DFT results

## face-centered cubic palladium
PBE0 results
spin contribution to the Pd magnetic moment: 0.51 Bohr magnetons